DFT results

* triclinic Li7Ti5O12 (P1): r2SCAN+U shifted to the HSE06 gap refractive index at long wavelengths 2.24, electronic permittivity 5.02, refractive index at 589 nm 2.92, birefringence at long wavelengths 0.359, birefringence at 589 nm 1.191, onset of direct absorption at 1 per μm 1.85 eV
* VFe2Pt8 (C2/m): r2SCAN meta-GGA states at Fermi level with spin-orbit coupling 0.77 per eV per atom, cohesive energy with spin-orbit coupling 5.33 eV/atom
* Ca2Cu3ZnP4 (P-4m2): r2SCAN meta-GGA field gradient Vzz (Ca) 0.77 ×10²¹ V/m², field gradient's asymmetry (Ca) 0.38, quadrupole coupling size (Ca) 0.765 MHz, highest NQR line (Ca) 0.161 MHz, field gradient Vzz (Zn) -0.59 ×10²¹ V/m², field gradient's asymmetry (Zn) 0.00
* monoclinic K2TcO2F4 (C2/m): r2SCAN meta-GGA field gradient Vzz (K) -0.52 ×10²¹ V/m², field gradient's asymmetry (K) 0.63, quadrupole coupling size (K) 0.762 MHz, highest NQR line (K) 0.405 MHz, field gradient Vzz (Tc) -36.6 ×10²¹ V/m², field gradient's asymmetry (Tc) 0.04
* monoclinic Sr3NbO6 (P21/c): r2SCAN meta-GGA bulk over shear modulus 2.35, longitudinal sound speed 5.78 km/s, transverse sound speed 3.01 km/s, mean sound speed 3.37 km/s, Debye temperature 405 K, minimum lattice thermal conductivity 1.1 W/(m K)
* Pt2Mo-type MoNi2 (Immm): r2SCAN meta-GGA quadrupole coupling size (Ni) 12.3 MHz, highest NQR line (Ni) 6.84 MHz
* rhombohedral Ba2SrCo2O6 (R-3m): r2SCAN+U energy above hull 80 meV/atom, density 4.84 g/cm³
* orthorhombic Nd2Cu2O5 (Pbam): r2SCAN meta-GGA (remark: 4f levels left out) calculated band gap 0.92 eV
* tetragonal NiRh5Pt4 (P4/mmm): r2SCAN meta-GGA Curie Weiss temperature 201 K
* monoclinic BaSr5Te6 (C2/m): r2SCAN+rVV10 hole mass (along b) 0.66 m_e, hole mass (at 5° from [101]) 0.67 m_e, hole mass (at 5° from [10−1]) 0.68 m_e
* trigonal PtTi2Te6 (P-31m): r2SCAN+rVV10 unscreened plasma energy of free electrons 1.54 eV, least unscreened plasma energy over polarisations 0.27 eV, lowest plasmon 17.54 eV, sunlight absorbed by an opaque piece 56 %, daylight through a 10 nm film 33 %, width of hyperbolic range 0.00 eV
* monoclinic K2BiCrSe4 (P2/m): r2SCAN+rVV10 mean Bader charge (K) 0.79 e, mean Bader charge (Bi) 1.17 e, mean Bader charge (Cr) 1.31 e, mean Bader charge (Se) -1.01 e
* monoclinic RbHS3 (P21): r2SCAN+rVV10 calculated least direct gap slope with log volume 0.65 eV, hydrostatic bulk modulus 15.8 GPa
* RbTl2PuF6 (P21/c): r2SCAN meta-GGA distance to the next valence band of its spin 0.00 eV
* La2SiP4 (P21/m): r2SCAN meta-GGA reflectance (450 nm) 38 %, reflectance (550 nm) 33 %, reflectance (633 nm) 32 %, reflectance (650 nm) 33 %
* La3RhPd2In3 (P-62m): r2SCAN meta-GGA absorption of a small sphere in water (400 to 700 nm) 18 μm²/μm³, absorption of a small sphere in water (700 to 1350 nm) 6.9 μm²/μm³
* orthorhombic CaMgPtIn (Cmc21): r2SCAN meta-GGA unscreened plasma energy of free electrons 4.13 eV, least unscreened plasma energy over polarisations 2.56 eV, lowest plasmon 11.19 eV, plasmonic quality −ε1/ε2 at 633 nm 0.70, sunlight absorbed by an opaque piece 38 %, daylight through a 10 nm film 38 %
* Zr2WNi (P4/mmm): r2SCAN meta-GGA nearest neighbours (Zr–Ni) 2.83 Å, nearest neighbours (Zr–W) 2.85 Å
* tetragonal Ti2TaP2 (P4/mbm): r2SCAN meta-GGA states at the Fermi level 0.56 per eV per atom
* Ba2PtGa3 (Fmmm): r2SCAN meta-GGA volume 27.9 Å³ per atom
* rhombohedral Cu3ScSe3 (R-3): r2SCAN meta-GGA bulk over shear modulus 2.14, longitudinal sound speed 4.35 km/s, transverse sound speed 2.34 km/s, mean sound speed 2.61 km/s, Debye temperature 294 K, minimum lattice thermal conductivity 0.72 W/(m K)
* Ba3Sr2Mg2Au4 (P-3m1): r2SCAN+rVV10 states at the Fermi level 0.59 per eV per atom
* monoclinic C8H7Cl2NO (P21/c): r2SCAN+rVV10 nearest neighbours (H–N) 1.02 Å, nearest neighbours (C–H) 1.08 Å, nearest neighbours (C–O) 1.23 Å, nearest neighbours (C–C) 1.38 Å, nearest neighbours (C–Cl) 1.73 Å
* orthorhombic ZrAg4 (Pnma): r2SCAN meta-GGA states at the Fermi level 0.43 per eV per atom
* monoclinic LaMg3Ga2 (C2/m): r2SCAN meta-GGA interband ε2 (3 eV) 14, interband ε2 (5 eV) 4.6
* tetragonal Sc5Fe2Au (I4/mcm): r2SCAN meta-GGA plasma frequency 1.88 eV, rms Fermi velocity 2.03 ×10⁵ m/s, resistivity times mean free path 30.3 ×10⁻¹⁶ Ω m², lowest plasma frequency 1.70 eV, highest plasma frequency 1.97 eV, resistivity times mean free path along best axis 27.5 ×10⁻¹⁶ Ω m²
* cubic Ta6RhAu (Pm-3): r2SCAN meta-GGA mean Bader basin volume (Ta) 16.0 Å³, mean Bader basin volume (Rh) 20.6 Å³, mean Bader basin volume (Au) 22.0 Å³
* monoclinic YAuSnTe3 (P21/m): r2SCAN+rVV10 volume 29.9 Å³ per atom
* cubic Tl4BiPa3O12 (Im-3m): r2SCAN meta-GGA electron density of states mass 0.89 m_e, effective density of conduction states at 300 K 2.1e+19 per cm³, distance to the next conduction band 1.46 eV, hole mass 0.73 m_e, hole density of states mass 1.8 m_e, effective density of valence states at 300 K 6.2e+19 per cm³
* monoclinic Y3GaS (P21/m): r2SCAN+rVV10 net moment 0.00 μB per atom
* HgCdGe2O6 (C2/c): r2SCAN meta-GGA calculated least direct gap with spin-orbit coupling 2.15 eV
* monoclinic Ag2AuF6 (C2/c): r2SCAN meta-GGA nearest neighbours (Au–F) 1.93 Å, nearest neighbours (Ag–F) 2.18 Å